Computed values

formula & symmetry & functional & result \\
\hline
LuHCl & R-3m & r2SCAN+rVV10 & interband contribution to ε2 at 3 eV 6.7; interband contribution to ε2 at 5 eV 0.66 \\
La2ScAg intermetallic & Imm2 & r²SCAN & interband contribution to ε2 at 3 eV 8.3; interband contribution to ε2 at 5 eV 4.3 \\
LaNi2Au3 & P6/mmm & r²SCAN & interband contribution to ε2 at 3 eV 11; interband contribution to ε2 at 5 eV 5.1 \\
Rb3Y2ZrS6 & C2/m & r2SCAN+rVV10 & interband contribution to ε2 at 0.5 eV 0.84; interband contribution to ε2 at 0.75 eV 0.09; interband contribution to ε2 at 1 eV 0.00; interband contribution to ε2 at 1.25 eV 0.03; interband contribution to ε2 at 1.5 eV 0.32; interband contribution to ε2 at 2 eV 0.37 \\
CaGeAs & P4/nmm & r²SCAN & interband contribution to ε2 at 0.5 eV 3.6; interband contribution to ε2 at 0.75 eV 2.9; interband contribution to ε2 at 1 eV 2.2; interband contribution to ε2 at 1.25 eV 2.4; interband contribution to ε2 at 1.5 eV 4.9; interband contribution to ε2 at 2 eV 11 \\
La2NiSi3 (lanthanum nickel silicide) & Fmmm & r²SCAN & interband contribution to ε2 at 3 eV 14; interband contribution to ε2 at 5 eV 9.5 \\
VFe4Sn & F-43m & r²SCAN & interband contribution to ε2 at 0.5 eV 36; interband contribution to ε2 at 0.75 eV 44; interband contribution to ε2 at 1 eV 53; interband contribution to ε2 at 1.25 eV 52; interband contribution to ε2 at 1.5 eV 39; interband contribution to ε2 at 2 eV 25 \\
PdPtB (palladium platinum boride) & P2/m & r²SCAN & interband contribution to ε2 at 3 eV 11; interband contribution to ε2 at 5 eV 11 \\
NiAl2 & I4/mcm & r²SCAN & interband contribution to ε2 at 0.5 eV 61; interband contribution to ε2 at 0.75 eV 42; interband contribution to ε2 at 1 eV 38; interband contribution to ε2 at 1.25 eV 26; interband contribution to ε2 at 1.5 eV 18; interband contribution to ε2 at 2 eV 12 \\
SrAl intermetallic & P6_3/mmc & r2SCAN+rVV10 & interband contribution to ε2 at 3 eV 4.7; interband contribution to ε2 at 5 eV 3.7 \\
K3Tl2PaSe6 (potassium thallium protactinium selenide) & C2/m & r2SCAN+rVV10 & interband contribution to ε2 at 3 eV 2.9; interband contribution to ε2 at 5 eV 9.3 \\
CuAsTeO6 & P-31c & r2SCAN+U & interband contribution to ε2 at 3 eV 2.0; interband contribution to ε2 at 5 eV 1.7 \\
Y3Al & Immm & r²SCAN & interband contribution to ε2 at 3 eV 12; interband contribution to ε2 at 5 eV 5.7 \\
Y3BiSb2 (yttrium bismuth antimonide) & P-3m1 & r2SCAN+rVV10 & interband contribution to ε2 at 3 eV 11; interband contribution to ε2 at 5 eV 9.7 \\
Bi2AsP & R3m & r2SCAN+rVV10 & interband contribution to ε2 at 0.5 eV 0.01; interband contribution to ε2 at 0.75 eV 2.2; interband contribution to ε2 at 1 eV 14; interband contribution to ε2 at 1.25 eV 17; interband contribution to ε2 at 1.5 eV 14; interband contribution to ε2 at 2 eV 16 \\
SrBi intermetallic & P6_3/mmc & r2SCAN+rVV10 & interband contribution to ε2 at 0.5 eV 0.00; interband contribution to ε2 at 0.75 eV 0.04; interband contribution to ε2 at 1 eV 0.11; interband contribution to ε2 at 1.25 eV 0.15; interband contribution to ε2 at 1.5 eV 0.18; interband contribution to ε2 at 2 eV 1.8 \\
Ca4GeAs & P4/mmm & r²SCAN & interband contribution to ε2 at 3 eV 7.5; interband contribution to ε2 at 5 eV 7.7 \\
WC-type TaN & - & r²SCAN & interband contribution to ε2 at 3 eV 13; interband contribution to ε2 at 5 eV 9.6 \\
CaAgBi2 intermetallic & P4/nmm & r2SCAN+rVV10 & interband contribution to ε2 at 3 eV 16; interband contribution to ε2 at 5 eV 5.6 \\
Ti2AlB2 (titanium aluminum boride) & P4/mbm & r²SCAN & interband contribution to ε2 at 0.5 eV 29; interband contribution to ε2 at 0.75 eV 26; interband contribution to ε2 at 1 eV 25; interband contribution to ε2 at 1.25 eV 23; interband contribution to ε2 at 1.5 eV 21; interband contribution to ε2 at 2 eV 22 \\
RhAuBi6 & R-3 & r2SCAN+rVV10 & interband contribution to ε2 at 0.5 eV 124; interband contribution to ε2 at 0.75 eV 88; interband contribution to ε2 at 1 eV 72; interband contribution to ε2 at 1.25 eV 52; interband contribution to ε2 at 1.5 eV 40; interband contribution to ε2 at 2 eV 23 \\
SrAu2Zn3 intermetallic & P6/mmm & r²SCAN & interband contribution to ε2 at 3 eV 5.5; interband contribution to ε2 at 5 eV 5.7 \\
BaAg6Si2 & P4/mmm & r²SCAN & interband contribution to ε2 at 0.5 eV 31; interband contribution to ε2 at 0.75 eV 34; interband contribution to ε2 at 1 eV 35; interband contribution to ε2 at 1.25 eV 25; interband contribution to ε2 at 1.5 eV 19; interband contribution to ε2 at 2 eV 14 \\
CrCoNi2 intermetallic & I-4m2 & r²SCAN & interband contribution to ε2 at 3 eV 21; interband contribution to ε2 at 5 eV 6.1 \\